the reaction Rh(CH2CHCH2)(CO)2* → Rh(CH2CHCH2)(CO)* + CO* on Si-terminated MnP-type RhSi(011) (axes b < a < c) precovered with 3.8 CH2CHCH2 per nm² (1.58 nm² cell) was studied in RPBE//rev-vdW-DF2 (remark: the layer has a lower arrangement that the search missed; the layer rearranges into a higher form than its reference, and a lower one may exist; the clean surface's value is doubtful), where its energy of the transition state less that on the clean surface, both relative to the gas equals 1.99 eV. A C-on-Mg substitution in rutile magnesium difluoride (P4$_2$/mnm, No. 136) was studied in HSE06 (remark: the host's gap may be too narrow), where its transition level above valence band (-1/-2) equals 7.15 eV and its transition level below conduction band (-1/-2) equals 2.32 eV. Within r²SCAN on HSE06 geometries, a N–Hf defect pair (N$_{\mathrm{i}}$–Hf$_{\mathrm{Al}}$) in wurtzite aluminium nitride (P6$_3$mc, No. 186) (charge +1, spin 1/2, about C1 symmetry, nucleus: Al with 4 N at 1.85 to 1.87 Å, 2.75 Å from the atom with the most spin) is found to have a quadrupole coupling eQVzz/h of ²⁷Al of 7.88 MHz and a net spin on the atom (in its Voronoi cell) of 0.026 electrons. Within r²SCAN+rVV10, an individual platinum adatom on the surface of monolayer 1T-HfSe$_2$ (remark: this method missed its lab check on barriers) is found to have a hopping diffusion barrier in the easiest direction of 0.603 eV.